| compound | symmetry | case | theory | remark | result |
|---|---|---|---|---|---|
| Sr$_{4}$ZnIn$_{3}$(110) slab | P4/mmm | 8.3 Å thin film | DFT (r2SCAN) | - | surface formation energy 0.58 J/m² |
| L12 NbRh$_{3}$ | - | - | r2SCAN+SOC | - | heat of formation -0.57 eV atom⁻¹ |
| MgLa$_{2}$Cu$_{2}$(101) slab | P4/mbm | 5.2 Å thin film | SevenNet-0 (machine-learned potential) | - | surface formation energy 0.77 J/m² |
| In$_{3}$Sn | P4/mmm | neutral v$_\text{In}$ (site 1 of 2), supercell of 32 atoms | DFT (r2SCAN) | doubtful | electronic density of states near the Fermi level (within about 0.4 eV) 0.472 states/eV per atom |
| HfCrP(001) slab | Pnma | 3.7 Å thin film | PET-OMat-S (machine-learned potential) | - | surface formation energy 2.11 J/m² |
| TiCu6Al6 | C2/m | neutral C interstitial, 26-atom cell, from the pure elements | hybrid DFT (HSE06) | doubtful: it includes the strain energy of another functional's geometry | E$_{f}$ 2.09 eV |
| Ag$_{3}$Ga$_{2}$Al$_{6}$ | R$\bar{3}$m | Pb$_\text{Al}$ (next to 9 Al and 3 Ga), 1 of 24 replaced | r2SCAN+SOC | doubtful | electronic density of states near the Fermi level (within about 0.4 eV) 0.315 states/eV per atom |
| Ta$_{4}$Nb$_{3}$V | P4/mmm | - | r2SCAN+D3(BJ) | - | electronic density of states near the Fermi level (within about 0.4 eV) 1.354 states/eV per atom |
| Fe$_{2}$Ni$_{7}$ | P$\bar{3}$1m | neutral v$_\text{Ni}$ (next to 6 Fe and 6 Ni), supercell of 27 atoms | DFT (r2SCAN) | - | average outward relaxation of the first-neighbor shell around the defect -0.030 angstrom; maximum host-atom displacement 0.030 angstrom |
| SrCaSb(100) slab | I4/mmm | 12.1 Å thin film | DFT-PBEsol | - | electron work function 2.89 eV |
| Fe$_{5}$Rh$_{3}$ | Im$\bar{3}$m | - | TM | - | net spin moment 2.25 μB per atom |
| Mn2Sb2O7 | Fd-3m | - | hybrid DFT (HSE06) | not the ground state | highest spin magnetic moment among all atomic sites 4.505 μ_B |
| Ta$_{3}$W$_{2}$C$_{5}$ | Immm | - | DFT-PBEsol | - | bulk modulus B 363 GPa |
| CrNiP | P$\bar{6}$2m | S$_\text{P}$ (9-fold site), 1 of 9 replaced | HISS | - | M$_{tot}$ per cell 28.07 μ_B; highest spin magnetic moment among all atomic sites 3.516 μ_B |
| VPt3S2Se6 | Pm | sheet, 2 layers | HSE06+D3(BJ) | - | net spin moment 0.08 μB per atom |
| Cs2SrMgBi2 | P-4m2 | Ag substituting for Mg, 1 in 4 | DFT (r2SCAN) | - | M$_{tot}$ per cell 1 μ_B; highest spin magnetic moment among all atomic sites 0.122 μ_B |
| YPtPdIn | P$\bar{3}$m1 | neutral v$_\text{Pt}$, 32-atom supercell, referenced to the pure elements | DFT (r2SCAN) | - | E$_{f}$ 1.93 eV |
| ordered Zn0.5Hg0.5Se0.125S0.125Te0.75 | Cm, No. 8 | - | DFT-PBEsol | - | V/N 29.3 Å3/atom |
| Fe$_{2}$PdB$_{2}$ | P4/mbm | - | DFT-PBEsol | - | net spin moment 0.73 μB per atom |
| antiferrodistortive SrTiO$_{3}$ | - | Au$_\text{Ti}$, 1 of 8 replaced | DSH | doubtful | M$_{tot}$ per cell 0.500 μ_B; highest spin magnetic moment among all atomic sites 0.247 μ_B |
| InB$_{2}$P$_{2}$As | P3m1 | - | PET-OMAD-S (machine-learned potential) | - | lowest q = 0 optical phonon frequency ν$_{opt}$ (minus sign if imaginary) 60.59 cm^-1 |
| Ta$_{3}$RuSe$_{8}$ | Cm | - | optB88-vdW | - | electronic density of states near the Fermi level (within about 0.4 eV) 0.452 states/eV per atom |
| BaSrCuGe(11$\bar{2}$0) slab | R3m | 6.5 Å thin film | DFT-PBEsol | - | electron work function 2.71 eV |
| Au$_{8}$In(100) slab | C2/m | 8.6 Å thin film | hybrid DFT (HSE06) | doubtful | electronic density of states near the Fermi level (within about 0.2 eV) 0.259 states/eV per atom |